First-principles data

With PBEsol, we obtain for LaAuAl6 (P4/mmm) a bulk modulus of 86 GPa.